Computed values

[rev-vdW-DF2] sudovikovite (platinum(IV) selenide), at a (0001) biaxial strain of +2.4% (remark: doubtful): DOS within ~0.4 eV of E_F = 0.272 states/eV per atom
[vdW-DF-C09] AlGa3As4 [Pm-3m]: DOS within ~0.4 eV of E_F = 0.497 states/eV per atom